Simulation summary

| Crystal | Space group | Method | Remark | Magnetic moment per atom [μB per atom] |
|---|---|---|---|---|
| (C3H7N6)2Cl2·H2O | Cmc2_1, orthorhombic | r2SCAN+D4 | - | 0.00 |
| hexagonal YPO4 | - | r²SCAN | - | 0.00 |
| MoIn4S2 | P3m1, trigonal | r2SCAN+rVV10 | - | 0.00 |
| Au2Be3 | I4/mmm | r²SCAN | - | 0.00 |
| MgCd2TeO6 | P21/c | r2SCAN+rVV10 | - | 0.00 |
| Na3PO2S2 | Fmm2, orthorhombic | r2SCAN+rVV10 | - | 0.00 |
| MgIn2 | Cmmm, orthorhombic | r²SCAN | - | 0.00 |
| LiCrSe2 | P-3m1, trigonal | r²SCAN | the magnetic order is undecided | 0.75 |
| Rh3Bi2Se2 | C2/m, monoclinic | GGA-PBEsol | - | 0.00 |
| KIrSnH6 | R3m, rhombohedral | r²SCAN | - | 0.00 |
| WGeSi | P4/nmm, tetragonal | r²SCAN | - | 0.00 |
| α-Ti2Be17 | - | r²SCAN | - | 0.00 |
| RbBr3 | Pnnm, orthorhombic | r²SCAN | - | 0.00 |
| SrHg3Ge | I4mm, tetragonal | r²SCAN | - | 0.00 |
| Ca3N | C2/m, monoclinic | r²SCAN | - | 0.00 |
| LiHg2ScO4 | C2/m, monoclinic | r²SCAN | - | 0.00 |